Calculations on Y2CoNi3Ga4 [P-4m2] with DFT (r2SCAN) yield a 4d orbital population per Y atom (occupied states) of 2.0, an occupied Y 4d band center relative to the Fermi level of -2.56 eV, a 3d orbital population per Co atom (occupied states) of 7.9, an occupied Co 3d band center relative to the Fermi level of -1.83 eV, a 3d orbital population per Ni atom (occupied states) of 8.9 and an occupied Ni 3d band center relative to the Fermi level of -1.92 eV.
Calculations on Rb2Cu3InF12 [C2/m] with DFT (r2SCAN) yield a 4p orbital population per Rb atom (occupied states) of 6.0, an occupied Rb 4p band center relative to the Fermi level of -9.75 eV, a 3d orbital population per Cu atom (occupied states) of 8.9, an occupied Cu 3d band center relative to the Fermi level of -3.30 eV, a 5s orbital population per In atom (occupied states) of 0.4 and an occupied In 5s band center relative to the Fermi level of -6.81 eV.
Calculations on C12H16N6O6 [P21/c] with r²SCAN+rVV10 yield a 2p orbital population per C atom (occupied states) of 2.6, an occupied C 2p band centre relative to the VBM of -5.08 eV, a 1s orbital population per H atom (occupied states) of 0.7, an occupied H 1s band centre relative to the VBM of -5.43 eV, a 2p orbital population per O atom (occupied states) of 4.4 and an occupied O 2p band centre relative to the VBM of -3.44 eV.
Calculations on V2Co3Rh3 [Pmmm] with DFT (r2SCAN) yield a 3d orbital population per V atom (occupied states) of 3.8, an occupied V 3d band center relative to the Fermi level of -2.56 eV, a 3d orbital population per Co atom (occupied states) of 7.7, an occupied Co 3d band center relative to the Fermi level of -2.60 eV, a 4d orbital population per Rh atom (occupied states) of 8.3 and an occupied Rh 4d band center relative to the Fermi level of -3.25 eV.
Calculations on Co5RuGa6 [Cmmm] with DFT (r2SCAN) yield a 4p orbital population per Ga atom (occupied states) of 2.3 and an occupied Ga 4p band center relative to the Fermi level of -4.62 eV.
With DFT (r2SCAN), we obtain for VMnRuPt [Pmmm] a 5d orbital population per Pt atom (occupied states) of 8.9 and an occupied Pt 5d band center relative to the Fermi level of -4.06 eV.
Calculations on Y3TiPt12 [P4/mmm] with DFT (r2SCAN) yield a 4d orbital population per Y atom (occupied states) of 2.2, an occupied Y 4d band center relative to the Fermi level of -3.39 eV, a 3d orbital population per Ti atom (occupied states) of 2.7, an occupied Ti 3d band center relative to the Fermi level of -2.96 eV, a 5d orbital population per Pt atom (occupied states) of 9.0 and an occupied Pt 5d band center relative to the Fermi level of -3.21 eV.
With DFT (r2SCAN), we obtain for RhCuB [Fdd2] a 4d orbital population per Rh atom (occupied states) of 8.2, an occupied Rh 4d band center relative to the Fermi level of -3.75 eV, a 3d orbital population per Cu atom (occupied states) of 9.7, an occupied Cu 3d band center relative to the Fermi level of -3.10 eV, a 2p orbital population per B atom (occupied states) of 2.5 and an occupied B 2p band center relative to the Fermi level of -4.76 eV.